Calculated properties

compound, symmetry, case, theory, average nearest-neighbor distance [Å], "⟨dNN⟩ (Ti site, 6-fold coordination) [Å]"
TiO2, P42/mnm, on the lattice of HfO2, PBEsol, 2.049, 2.073